At the DFT-r2SCAN level, tetragonal PtZn<sub>3</sub> in I4/mmm shows a calculated electronic band gap of 0.0 eV.
According to EAM (force field), Ag2 Al3 Cu1 Mo1 W1 in P4mm (1 + 1 superlattice) has a K<sub>0</sub> of 96 GPa.
At the DFT-r2SCAN level, trigonal NaLiSc<sub>2</sub>S<sub>4</sub> in P3m1 ((2,2) superlattice) shows an electron effective mass m* of 0.84 m0.
At the DFT-HSE06 level, monoclinic Pb<sub>2</sub>CdSnSe<sub>2</sub>S<sub>2</sub> in Pm ((1,1) superlattice) (remark: doubtful: it includes the strain energy of another functional's geometry) shows a ΔE<sub>f</sub> of -0.5 eV/atom.